Calculated properties

Crystal  Symmetry  System  Method  Remark  Result
OH-terminated α-cristobalite SiO2(101) with 4.9 OH nm⁻² as single silanols  -  reaction O-H* + BCl3 + H2O → O-BCl2* + HCl + H2O (first ligand exchange), simulation cell of area 1.63 nm²  transition-state theory on HSE06-D3(BJ)//r2SCAN+rVV10  r2SCAN+rVV10 missed its lab check on barriers; the products lie above the transition state  lg(k/s⁻¹) from an intermediate at 100 °C 7.1; lg(k/s⁻¹) from an intermediate at 200 °C 8.6; lg(k/s⁻¹) from an intermediate at 300 °C 9.6; lg(k/s⁻¹) from an intermediate at 400 °C 10.2
the aqueous oxidation of the Si-Si bond of SiH2(SiH3)-SiH3 (a cluster model of silicon) by HO2⁻  -  1 further explicit water, etchant at 1 mol/L, an alternative to the lowest path found, multistep oxidation  ωB97M-V/C-PCM//B3LYP-D4  this method missed its lab check; with so few waters the barrier may be far off  overall free-energy barrier ΔG‡ (25 °C, largest climb from the reactants or any earlier minimum) 36.1 kJ mol⁻¹
GaN(0001) with 75% of a monolayer of Cl, counted per top Ga atom  -  one impact of a neutral 25 eV Ar atom, impinging normally, impact parameters 1.42 Å (Cl, 1.8 Å above the top) and 0.16 Å (Ga, 0.1 Å below the top), slab 0 K  DFT (r2SCAN)  not checked against measurements; one trajectory, not a mean; too near zero to tell its sign  net energy change of the relaxed slab plus any departed species at rest, relative to the pristine slab and the free projectile 0.08 eV
BF3 adsorbed on fluorinated anatase TiO2(101), with 5.2 terminal F and 5.2 bridging F per nm²  -  coverage 0.86 per nm², intact  HSE06-D3//r2SCAN+rVV10  not checked against measurements  E_ad (negative values indicate attraction to the surface) -0.24 eV
clean Mo(110)  -  band of the symmetric Mo-O stretch of O bonded to C and two Mo (2 modes per cell) at the reacting site after the step Ru(dmbd)(CO)3 → Ru(dmbd)(CO)2* + CO* (dmbd = 2,3-dimethylbutadiene), simulation cell of 1.1 nm²  r2SCAN+rVV10  the product may have lower forms  average length of the stretching bonds 2.193 angstrom; longitudinal Cartesian force constant between the bonded atoms 6.2 eV/Å²; participation of the named motion in the band 61 %
zinc-blende SiGe  F-43m  Fe on Si's site, an ordered alloy, charge 0, spin 2, about C3v symmetry, nucleus: Si with 4 Ge at 2.38 to 2.41 Å, 3.96 Å from the atom with the most spin, mean of 6 alike  PBEsol on HSE06 geometries  not a gapped ground state in this method  net unpaired spin inside the atomic Voronoi polyhedron 0.035 electrons
the first transition state in the aqueous cleavage of the In-P bond of In(OH)2(H2O)-PH2 (a cluster model of InP) by water  -  6 further explicit waters, in pure water, hydrolysis; at this point: H transfer  ωB97M-V/SMD//B3LYP-D4  -  In–P(leaving group) Wiberg bond index 0.72; IAO atomic charge at the In centre 1.44 e; leaving-phosphorus IAO charge -0.02 e
hydrogen-terminated silicon (110) with one Si-H bond per top-layer atom  -  etch step (*Si)(*SiH)2Si• + SF4(g) → (*Si)(*SiH)2SiF + SF3(g) (the dangling bond taking F from SF4), in-plane cell area of 1.25 nm²  RPBE//r2SCAN+rVV10  not checked against measurements  E_ads = E(surface + reactant) − E(surface) − E(reactant) 0.24 eV; energy of reaction from infinitely separated reactants to surface-bound products prior to desorption -1.66 eV
gas-phase reaction WH2(O)F2 + H2 → WH3(O)F + HF  -  -  r2SCAN-D4//ωB97X-D3(BJ) (ωB97X-V for some structures)  the same calculation in ωB97M-V missed its lab check on activation energies  activation enthalpy at 298 K relative to the separated reactants on the singlet surface 103.7 kJ mol⁻¹
ScAl  Pm-3m  vacancy-assisted W migration, Al-substitutional, in a pair with V_Al, rich limits at Δμ_i = 0 or zero vacancy formation energy, whichever is reached first, without other compounds  DFT (r2SCAN)  this method missed its lab check; the whole cell distorts, so it may depend on the cell's size; an upper bound; diffusion in real samples may be far faster  Q with thermal equilibrium vacancies (Sc-rich limit) 3.56 eV; Q with thermal equilibrium vacancies (Al-rich limit) 4.54 eV
WCl(ads) on Si-terminated t-WSi2(112) (O precoverage = 14.5 nm⁻²)  -  A = 1.24 nm²  rev-vdW-DF2  this method missed its lab check on clean surfaces; the surface itself rearranges; the layer rearranges into a higher form than its reference, and a lower one may exist; the layer has a lower arrangement that the search missed; may include a further rebuilding of the surface  formation energy with W(s), HCl(g) and H2(g) as reference states 0.21 eV; coverage-induced change in adsorption energy from the clean surface (positive if weaker) 1.25 eV
N dangling bond plus added H (two Si back-bonds) near the Si3N4/GaN polar-face interfaces  -  interface 2 between GaN (N face, (000-1)) and amorphous Si3N4, 3.4 Å into the Si3N4  DFT (r2SCAN)  one site in one model; shallow levels aren't counted; a lower structure may be missing; a form with H as a separate proton is probably lower  lowest-energy charge state over the entire GaN bandgap 0.00 e
substitutional Sc atom in the top layer of Cu(111)  -  -  rev-vdW-DF2  this method missed its lab check on pure metals  reaction energy ΔE for host + Sc(s) → Sc-substituted host + Cu(s) -0.68 eV; energy of segregation from the corresponding site 4.1 Å deep to this site (negative if favorable) -0.46 eV
the reaction Ni(EtCp)2(g) + Si2H6(g) → NiSi2(s) + 2 cyclo[C(CHCH3)CHCHCHCH](g) + 4 H2(g)  -  -  ωB97M-V with measured sublimation enthalpies and rev-vdW-DF2's formation energy of the solid  this method missed its lab check  enthalpy change of the reaction at 298 K 0.02 eV
3-atom Sb cluster on the Pt(111) surface  -  not reacted with the substrate  DFT (PBEsol)  the same calculation in r2SCAN+rVV10 missed its lab check; a larger cell may hold a lower, longer shape  flat-lying to heaped or upright conversion energy 2.88 eV
amorphous In-Zn oxide (In:Zn = 1:2)  -  In atom (bonded to 4 O and 1 H; to 5 O without the defect; 1.91 Å from the defect) at an O vacancy holding one H (charge -1; as H on metal; the missing O was bonded to 2 In and 2 Zn; nearest metals Zn at 1.9 Å, In at 1.9 Å, Zn at 2.4 Å, In at 2.6 Å and Zn at 3.0 Å)  LAK on r2SCAN geometries  such values missed their lab check, which had only other elements; a learned potential made the glass; it may ionize in a larger cell; metals trap two of the electrons, and in HSE06 such forms are almost never as stable as charge +1; the sign means little, as η is near 1  ¹¹⁵In quadrupolar coupling constant C_Q -148 MHz